First-principles data

Calculations on PtPdS₂ [No. 25] with MACE-MPA-0 (machine-learned potential) yield an average volume per atom of 19.2 Å3/atom.